We ran PET-OMat-S+D3(BJ) (machine-learned potential) on In replacing Cd (site 2 of 3) in Cd₃Zn₃Se₅Te (space group Cm, no. 8) (substitution level 1/9) and found that its substitution energy is 0.4 eV.
We ran PBEsol on Ga substituting for In (6-fold site) in In3S4 (space group I41/amd) (1 in 12) and found that its substitution energy is 0.0 eV.
When Hf replacing Al in aluminum diboride (space group P6/mmm, no. 191) (substitution level 1/18) is calculated with PBEsol (remark: doubtful), the substitution energy is -1.8 eV.
When a substitutional Si dopant in molybdenum (substitution level 1/32) is calculated with r2SCAN+SOC (remark: doubtful), the substitution energy is -0.6 eV.
When Fe substituting for Zr (8-fold site) in Mn5Si3-type Zr5Si3 (space group P63/mcm) (1 in 20) is calculated with PBEsol, the substitution energy is 1.5 eV.
When Al replacing Ge (4-fold site) in CeIrGe₃ (space group I4mm, no. 107) (substitution level 1/15) is calculated with LDA (remark: doubtful: it includes the strain energy of another functional's geometry), the substitution energy is -0.4 eV.
We ran PBEsol on Pt substituting for Co (next to 6 Fe and 2 Mn) in MnFe5Co6 (space group C2/m) (1 in 12) and found that its substitution energy is 0.1 eV.
When Ga replacing Al in FeCu₂Al₄ (space group I4/mmm, no. 139) (substitution level 1/20) is calculated with PBEsol, the substitution energy is 0.2 eV.
When Ni substituting for Ir in Sr4IrO6 (space group R-3c) (1 in 4) is calculated with r2SCAN+rVV10, the substitution energy is 0.0 eV.
When Zr replacing Ca (20-fold site) in Ca₃Pd₂Au₇ (space group C2/m, no. 12) (substitution level 1/9) is calculated with r2SCAN, the substitution energy is 1.9 eV.
When Ag replacing Mg in ordered MgSnP₁.₅As₀.₅ (space group C2, no. 5) (substitution level 1/12) is calculated with PBEsol, the substitution energy is 1.9 eV.
We ran MACE-MPA-0 (machine-learned potential) on Pb replacing Sn in CaSnS₂ (space group P4/nmm, no. 129) (substitution level 1/8) and found that its substitution energy is -0.2 eV.
We ran r2SCAN+rVV10 on In replacing Si in magnesium orthosilicate (space group P3̄m1, no. 164) (substitution level 1/6) and found that its substitution energy is 7.7 eV.
When Ti substituting for Hf (16-fold site) in HfCr3 (space group C2/m) (1 in 9) is calculated with HSE06, the substitution energy is -0.1 eV.
When Ca replacing Sc (site 1 of 3) in ordered Sc₀.₅Al₀.₅N (space group P4mm, no. 99) (substitution level 1/12) is calculated with r2SCAN+D3(BJ)-ATM, the substitution energy is 4.6 eV.
We ran PBEsol on Bi replacing Ti in cubic titanium trialuminide (substitution level 1/8) and found that its substitution energy is 4.1 eV.
We ran LAK on Ge replacing Si (6-fold site) in BaSi₄O₉ (space group P6̄c2, no. 188) (substitution level 1/8) (remark: doubtful: it includes the strain energy of another functional's geometry) and found that its substitution energy is 3.0 eV.
When Ca replacing Ba in BaMnAl₃ (space group Pm3̄m, no. 221) (substitution level 1/8) is calculated with HSE06 (remark: doubtful: it includes the strain energy of another functional's geometry), the substitution energy is 0.0 eV.
We ran HSE06 on Hg replacing Al (next to 2 N) in Ga₃Al₂N₂As₃ (space group Cm, no. 8) (substitution level 1/8) (remark: doubtful: it includes the strain energy of another functional's geometry) and found that its substitution energy is 2.4 eV.
When Se replacing S (site 2 of 2) in ordered Mg₀.₅Zn₀.₅S (space group Pna2₁, no. 33) (substitution level 1/16) is calculated with r2SCAN, the substitution energy is 0.4 eV.
When Ge substituting for In (site 4 of 4) in In6NP5 (space group Pmm2) (1 in 12) is calculated with r2SCAN (remark: doubtful), the substitution energy is 1.0 eV.
When Ag substituting for Cu in HfCu4Al (space group F-43m) (1 in 16) is calculated with mBEEF (remark: doubtful: it includes the strain energy of another functional's geometry), the substitution energy is 0.8 eV.
We ran MACE-MPA-0 (machine-learned potential) on In replacing Al in Y₂Cu₄AlGe₃ (space group P4̄m2, no. 115) (substitution level 1/4) and found that its substitution energy is 0.7 eV.
We ran optPBE-vdW on Na replacing Sr (site 3 of 3) in strontium metasilicate (space group P1̄, no. 2) (substitution level 1/6) (remark: doubtful: it includes the strain energy of another functional's geometry) and found that its substitution energy is 4.9 eV.